Crystal	Symmetry	Functional	B0 [GPa]
TiGeSi2N4O2	P1	PBE	102
TlLi3Se3	Pm-3m	PET-MAD-S 1.6 (machine-learned potential)	38